Calculated properties

| Crystal | Symmetry | Theory | Remark | Mixing energy relative to Ba3HfTi2O9 and Sr3HfTi2O9 in the P-3m1 structure [meV atom⁻¹] |
|---|---|---|---|---|
| Ba2SrHfTi2O9 | P3m1, trigonal | HSEsol | doubtful: it includes the strain energy of another functional's geometry | 3.756 |